Computed values

Task: estimate the GGA-PBEsol result for V4AgGaC2 in P-6m2, No. 187.
Answer: formation energy -0.45 eV per atom

Task: estimate the SOGGA result for the (11-20) surface of CuAlF6 in R-3 (4.8 Å film).
Answer: VBM depth below vacuum 9.66 eV

Task: estimate the HSE06+D3(BJ) result for NbMoSe2Te2 in Cm (remark: doubtful: it includes the strain energy of another functional's geometry).
Answer: formation energy -0.61 eV per atom

Task: estimate the r²SCAN result for Sn3As2S6 in P-3.
Answer: V/N 25.6 Å^3/atom